{"formula": "CoSi", "sg": "P213", "case": "interstitial O", "xc": "r2SCAN", "remark": "not checked against measurements; it's magnetic in only some functionals", "relative formation energy of O (most stable site = 0) under extreme Co-rich conditions, at which a native defect forms at no energy cost [eV]": 0.77, "relative formation energy of O (most stable site = 0) under extreme Si-rich conditions, at which a native defect forms at no energy cost [eV]": 1.64, "ΔEf relative to the most stable O site (midpoint chemical potentials) [eV]": 0.80}
{"formula": "non-crystalline InGaZnO4 formed by cooling at 3 kelvin per picosecond", "case": "O atom (bonded to 2 In and 1 Ga; 3.13 Å from the defect) at an O vacancy (charge 0; the missing O was bonded to 1 Ga and 3 Zn; nearest metals Ga at 1.6 Å, Zn at 1.8 Å, Zn at 1.8 Å, Zn at 3.1 Å and Ga at 3.4 Å)", "xc": "r2SCAN", "remark": "not checked against measurements; a learned potential made the glass; with the core hole its sign may differ", "O 1s XPS binding energy shift (initial-state approximation) referenced to the mean of all O sites in the defect-free film [eV]": -0.50, "ΔEB(O 1s, initial state) with respect to the same site in the defect-free cell [eV]": -0.14}
{"formula": "the gas-phase reaction AlHCl2 → AlHCl + Cl", "xc": "PBE0-D3(BJ)", "remark": "not checked against measurements", "ΔH_298K of reaction [kJ/mol]": 480.1, "entropy change of the reaction at 298 K and 1 bar [J/(mol K)]": 135}
{"formula": "amorphous InGaZnO_x (In/Ga/Zn molar ratio 4/1/1)", "case": "H atom (neighbours Zn at 1.91 Å (which has 4 O), In at 2.10 Å (5 O), In at 2.10 Å (5 O); nearest O at 2.58 and 2.66 Å) at an O vacancy holding one H (charge +1; as H on metal; the missing O was bonded to 3 In and 1 Zn; nearest metals Zn at 1.9 Å, In at 2.1 Å, In at 2.2 Å, In at 2.4 Å and In at 3.6 Å)", "xc": "HSE06 on r2SCAN geometries", "remark": "such values missed their lab check, which had only other elements; a learned potential made the glass", "NQCC C_Q for ²H [MHz]": -0.016, "electric field gradient asymmetry parameter": 0.52}
{"formula": "gas-phase dissociation Rh(thd)⁻ → Rh + thd⁻", "case": "thd: 2,2,6,6-tetramethyl-3,5-heptanedionato", "xc": "ωB97M-V//ωB97X-D3(BJ)", "remark": "not checked against measurements; a ground state's spin is unsure; spin-contaminated; an atom's spin-orbit lowering may be too small", "dissociation energy at 0 K [eV]": 1.35}
{"formula": "TiO2:Te (rutile, 1 Te_Ti in 16 f.u.)", "case": "stress-free, space group Fmm2, the ideal rutile cell's axes a ≤ b, single domain at 0 K and fixed strain", "xc": "r2SCAN+rVV10 with PBEsol's Born charges and ε∞", "remark": "this method missed its lab check; functionals disagree on how polar it is; the cell is polar, so this may be a frozen ferroelectric's response; its symmetry isn't settled; undoped rutile TiO2 comes out much too soft", "effective k value along c over ±1 MV/cm": 325, "induced polarization along c at 1 MV/cm [μC/cm2]": 28.68, "c-axis energy storage density (ESD) at 1 MV/cm [J/cm³]": 10.20}
{"formula": "SiO2 (amorphous, Si-CH3 surface density 4.1/nm²)", "case": "reaction MoOCl4 → MoOCl3* + Cl* (opening one of the surface's Si-O bonds), 1.45 nm² cell", "xc": "ωB97M-V//r2SCAN+rVV10", "remark": "not checked against measurements; may include the release of crowding strain; one patch of a glass that a learned potential made; the slab may have a lower form", "ΔE_rxn (separated reactants → adsorbed products) [eV]": 0.23}
{"formula": "cyclo[CH(SiI2)CHCHCHCH]* → Cp* + SiI2* on Ni-terminated δ-Ni2Si(100) (* = adsorbed, axes b < a < c)", "xc": "harmonic transition-state theory on rev-vdW-DF2", "remark": "this method missed its lab check on barriers; a bond is so stretched that an adsorbate may be little more than its pieces", "lg(k_rev/s⁻¹) at 300 °C, site-normalised, unit coverages": 0.8}
{"formula": "bare TiN(100)", "case": "(1-ethyl-1,4-cyclohexadiene)(ethylbenzene)ruthenium adsorbed, 1.16 nm² cell, gas at 10 Pa", "xc": "transition-state theory on rev-vdW-DF2//r2SCAN+rVV10", "remark": "not checked against measurements; a lower, reacted state exists; crowded by its periodic images", "log10 of the equilibrium fractional coverage by the intact molecule at 250 °C, ignoring reactions": -5.0}
{"formula": "the reaction SiH2OCH(CH2N(CH3)2)(CH3)* → dmap* + SiH2* on Si-terminated NiSi2(111)", "case": "dmap: 1-dimethylamino-2-propoxide", "xc": "RPBE//rev-vdW-DF2", "remark": "not checked against measurements", "reaction energy for separately adsorbed reactants and products [eV]": -0.10}
{"formula": "bixbyite In2O3", "sg": "Ia-3", "case": "vacancy on O's site, neutral, 1e20 defects/cm³", "xc": "HSE06 (partly with r2SCAN force constants) + T-matrix and Boltzmann transport", "remark": "the same calculation in r2SCAN missed its lab check; a lower structure may have been missed; this charge state may not be the stable one", "lattice thermal conductivity reduction at 300 K [%]": 25, "increase in thermal resistivity at 300 K [m K/kW]": 26}
{"formula": "diamond cubic silicon", "case": "Ni interstitial (Ni_{i}), neutral, 1e20 defects/cm³", "xc": "HSE06 (partly with r2SCAN force constants) + T-matrix and Boltzmann transport", "remark": "the same calculation in r2SCAN missed its lab check; rough, as an atom is too loosely held to be harmonic", "LTC at 300 K with a 20 nm boundary MFP [W m⁻¹ K⁻¹]": 13.8, "LTC at 300 K with a 100 nm boundary MFP [W m⁻¹ K⁻¹]": 26.7, "LTC at 300 K with a 1000 nm boundary MFP [W m⁻¹ K⁻¹]": 44.3}